{"formula": "Cl dopant at the O site of amorphous Ga-Zn-O with cation ratio Ga:Zn = 1:1", "case": "at an O position whose bonds measured 1.92 and 1.96 Å to Ga and 2.00 and 2.21 Å to Zn before the defect was created", "xc": "HSE06 (relaxed in HSE06)", "remark": "a learned potential made the glass; not checked against measurements; one site in one model", "energy change on filling the oxygen vacancy from ½Cl2 (charge 0 before and +1 after, Fermi level at the conduction band edge, negative if favourable) [eV]": -2.39, "energy change on filling the oxygen vacancy from ½Cl2 (charge +2 before and +1 after, Fermi level at the conduction band edge, negative if favourable) [eV]": -3.29}
{"formula": "short-circuited TaN(001)/HfO2(001)/TaN(001) heterostructure with HfO2 in the polar orthorhombic phase (Pca2_1)", "case": "d = 8 cation planes, B1-phase TaN strained to be commensurate with the film, one domain, abrupt junctions, P referred to the cubic fluorite parent phase", "xc": "r²SCAN+rVV10", "remark": "not checked against measurements; the electrode is strained by up to 6.4%; an electrode reconstructed", "zero-field surface-normal polarization of the local structure at mid-thickness (cubic fluorite taken as P = 0) [μC cm⁻²]": 47.9, "mid-film electric displacement [μC cm⁻²]": 46.1, "εzz at the film center (relative to bulk at the same in-plane lattice) [%]": 0.2}